YPO4 (space group P21/c) was studied in an optimally tuned hybrid (PBE-based), where its tuned fraction of short-range exact exchange equals 34.2 % and its spread of the WF selected for tuning equals 0.88 Å². BaHfK3Nb6O21Rb3 (space group P1) was studied in r²SCAN, where its formation energy per atom equals -2.87 eV per atom. Within r²SCAN, the (010) facet of CsVN2 (cesium vanadium nitride) (space group Cmce) is found to have a specific surface energy of 0.12 J/m^2. high-pressure VPP was studied in r2SCAN+U, where its largest atomic magnetic moment equals 0.73 μB, its magnetization equals 0.00 T and its energy gain of the FM state over the most stable alternative spin configuration equals -5 meV per magnetic atom.